Computed values

crystal	system	functional	remark	result
gaseous Mn(EtCp)2	name: bis(ethylcyclopentadienyl)manganese	ωB97X-D3(BJ)	a ground state's spin is unsure	Hirshfeld charge of the manganese atom 0.09 e; Hirshfeld charge on each ethylcyclopentadienyl ligand -0.05 e; spin population (Hirshfeld) of the manganese atom 0.96; Hirshfeld spin population on each ethylcyclopentadienyl ligand 0.02
gaseous MnBr(CO)3⁻	doublet, anion of: bromotricarbonylmanganese	ωB97X-D3(BJ)	-	Hirshfeld charge of the manganese atom -0.05 e; Hirshfeld charge of the bromine atom -0.39 e; Hirshfeld partial charge on each coordinated CO -0.19 e; spin population (Hirshfeld) of the manganese atom 0.89; spin population (Hirshfeld) of the bromine atom 0.06; lowest Hirshfeld spin population among the carbonyl ligands -0.02
gaseous MnCl(CO)5⁺	doublet, cation of: pentacarbonylchloromanganese	ωB97X-D3(BJ)	a ground state's spin is unsure	Hirshfeld charge of the manganese atom 0.09 e; Hirshfeld charge of the chlorine atom -0.10 e; minimum Hirshfeld charge on a single CO ligand 0.20 e; most positive carbonyl ligand charge (Hirshfeld) 0.22 e; spin population (Hirshfeld) of the manganese atom 0.88; spin population (Hirshfeld) of the chlorine atom 0.13
gaseous MnMe(CO)4⁻	doublet, anion of: tetracarbonyl(methyl)manganese	ωB97X-D3(BJ)	-	Hirshfeld charge of the manganese atom -0.09 e; Hirshfeld (stockholder) charge of the coordinated methyl group -0.26 e; minimum Hirshfeld charge on a single CO ligand -0.21 e; most positive carbonyl ligand charge (Hirshfeld) -0.14 e; spin population (Hirshfeld) of the manganese atom 0.67; net Hirshfeld spin population (α − β) on Me 0.03
gaseous MnI3⁻	sextet, anion of: manganese triiodide	ωB97X-D3(BJ)	-	Hirshfeld charge of the manganese atom 0.20 e; Hirshfeld atomic charge of each I -0.40 e; spin population (Hirshfeld) of the manganese atom 4.64; unpaired spin population on each iodine from Hirshfeld analysis 0.12
gaseous MnOBr⁻	sextet, anion of: bromooxomanganese	ωB97X-D3(BJ)	-	Hirshfeld charge of the manganese atom 0.14 e; Hirshfeld charge of the oxygen atom -0.67 e; Hirshfeld charge of the bromine atom -0.47 e; spin population (Hirshfeld) of the manganese atom 4.65; spin population (Hirshfeld) of the oxygen atom 0.25; spin population (Hirshfeld) of the bromine atom 0.10
gaseous MnO3Cl⁻	doublet, anion of: chlorotrioxomanganese	ωB97X-D3(BJ)	-	Hirshfeld charge of the manganese atom 0.35 e; lowest net atomic charge on O from Hirshfeld population analysis -0.38 e; most positive oxygen Hirshfeld atomic charge -0.34 e; Hirshfeld charge of the chlorine atom -0.29 e; spin population (Hirshfeld) of the manganese atom 0.73; lowest Hirshfeld spin population on a single O atom -0.04
gaseous Mn(EtCp)⁻	sextet, anion of: (ethylcyclopentadienyl)manganese	ωB97X-D3(BJ)	-	Hirshfeld charge of the manganese atom -0.32 e; Hirshfeld group charge of the ethyl-substituted Cp ligand -0.68 e; spin population (Hirshfeld) of the manganese atom 4.90; Hirshfeld spin population on the ethylcyclopentadienyl ligand 0.10
gaseous MnF⁺	sextet, cation of: manganese monofluoride	ωB97X-D3(BJ)	-	Hirshfeld charge of the manganese atom 1.22 e; Hirshfeld charge of the fluorine atom -0.22 e; spin population (Hirshfeld) of the manganese atom 4.80; spin population (Hirshfeld) of the fluorine atom 0.20
gaseous MnCp⁺	sextet, cation of: (cyclopentadienyl)manganese	ωB97X-D3(BJ)	-	Hirshfeld charge of the manganese atom 0.83 e; q_Hirshfeld(Cp) 0.17 e; spin population (Hirshfeld) of the manganese atom 4.63; Hirshfeld spin population of the cyclopentadienyl (Cp) group 0.37
gaseous MnCl(CO)2	name: dicarbonylchloromanganese	ωB97X-D3(BJ)	-	Hirshfeld charge of the manganese atom 0.27 e; Hirshfeld charge of the chlorine atom -0.33 e; Hirshfeld partial charge on each coordinated CO 0.03 e; spin population (Hirshfeld) of the manganese atom 4.00; spin population (Hirshfeld) of the chlorine atom 0.12; Hirshfeld spin population ρ_s of each carbonyl -0.06
gaseous MnBr3	name: manganese tribromide	ωB97X-D3(BJ)	-	Hirshfeld charge of the manganese atom 0.38 e; lowest net atomic charge on Br from Hirshfeld population analysis -0.14 e; most positive bromine Hirshfeld atomic charge -0.09 e; spin population (Hirshfeld) of the manganese atom 3.97; lowest Hirshfeld spin population on a single Br atom -0.04; highest Hirshfeld spin population among the bromine atoms 0.04
gaseous Mn(CO)⁺	septet, cation of: carbonylmanganese	ωB97X-D3(BJ)	-	Hirshfeld charge of the manganese atom 0.78 e; Hirshfeld fragment charge of CO 0.22 e; spin population (Hirshfeld) of the manganese atom 5.90; Hirshfeld spin density on the CO ligand 0.10
gaseous MnOF2	name: difluorooxomanganese	ωB97X-D3(BJ)	-	Hirshfeld charge of the manganese atom 0.71 e; Hirshfeld charge of the oxygen atom -0.23 e; Hirshfeld atomic charge of each F -0.24 e; spin population (Hirshfeld) of the manganese atom 2.94; spin population (Hirshfeld) of the oxygen atom -0.11; unpaired spin population on each fluorine from Hirshfeld analysis 0.09
gaseous MnO(OH)2⁺	triplet, cation of: dihydroxooxomanganese	ωB97X-D3(BJ)	a ground state's spin is unsure	Hirshfeld charge of the manganese atom 0.86 e; Hirshfeld charge q of the O atom bonded only to the central Mn -0.02 e; Hirshfeld charge per hydroxo ligand 0.08 e; spin population (Hirshfeld) of the manganese atom 2.11; Hirshfeld spin on the terminal O bound directly to the central Mn -0.39; integrated spin density per hydroxyl ligand (Hirshfeld partitioning) 0.14
gaseous Mn(CO)4	name: tetracarbonylmanganese	ωB97X-D3(BJ)	a ground state's spin is unsure	Hirshfeld charge of the manganese atom 0.02 e; Hirshfeld partial charge on each coordinated CO -0.01 e; spin population (Hirshfeld) of the manganese atom 1.13; Hirshfeld spin population ρ_s of each carbonyl -0.03
gaseous MnO(OH)	name: hydroxooxomanganese	ωB97X-D3(BJ)	-	Hirshfeld charge of the manganese atom 0.61 e; Hirshfeld charge q of the O atom bonded only to the central Mn -0.34 e; Hirshfeld charge on the hydroxyl group -0.27 e; spin population (Hirshfeld) of the manganese atom 4.54; Hirshfeld spin on the terminal O bound directly to the central Mn -0.67; Hirshfeld spin on the coordinated OH group 0.13
gaseous MnBr(CO)2⁻	quartet, anion of: bromodicarbonylmanganese	ωB97X-D3(BJ)	a ground state's spin is unsure	Hirshfeld charge of the manganese atom 0.03 e; Hirshfeld charge of the bromine atom -0.45 e; Hirshfeld partial charge on each coordinated CO -0.29 e; spin population (Hirshfeld) of the manganese atom 3.56; spin population (Hirshfeld) of the bromine atom 0.09; Hirshfeld spin population ρ_s of each carbonyl -0.32
gaseous MnCp2	name: bis(cyclopentadienyl)manganese	ωB97X-D3(BJ)	a ground state's spin is unsure	Hirshfeld charge of the manganese atom 0.10 e; q_Hirshfeld per Cp ligand -0.05 e; spin population (Hirshfeld) of the manganese atom 0.96; Hirshfeld spin population on each cyclopentadienyl ligand 0.02
gaseous Mn(OH)2⁻	quintet, anion of: dihydroxomanganese	ωB97X-D3(BJ)	-	Hirshfeld charge of the manganese atom -0.15 e; Hirshfeld charge per hydroxo ligand -0.42 e; spin population (Hirshfeld) of the manganese atom 3.93; integrated spin density per hydroxyl ligand (Hirshfeld partitioning) 0.03
gaseous Mn(O2CH)2⁻	septet, anion of: bis(formato)manganese	ωB97X-D3(BJ)	a ground state's spin is unsure	Hirshfeld charge of the manganese atom 0.05 e; Hirshfeld charge on each formato ligand -0.53 e; spin population (Hirshfeld) of the manganese atom 5.67; Hirshfeld spin population on each formato ligand 0.17
gaseous Mn(OH)(CO)3⁺	sextet, cation of: tricarbonyl(hydroxo)manganese	ωB97X-D3(BJ)	-	Hirshfeld charge of the manganese atom 0.47 e; Hirshfeld charge on the hydroxyl group -0.21 e; minimum Hirshfeld charge on a single CO ligand 0.24 e; most positive carbonyl ligand charge (Hirshfeld) 0.25 e; spin population (Hirshfeld) of the manganese atom 4.49; Hirshfeld spin on the coordinated OH group 0.26
gaseous MnO2F	name: fluorodioxomanganese	ωB97X-D3(BJ)	a ground state's spin is unsure	Hirshfeld charge of the manganese atom 0.69 e; Hirshfeld atomic charge of each O -0.23 e; Hirshfeld charge of the fluorine atom -0.23 e; spin population (Hirshfeld) of the manganese atom 1.99; unpaired spin population on each oxygen from Hirshfeld analysis -0.04; spin population (Hirshfeld) of the fluorine atom 0.09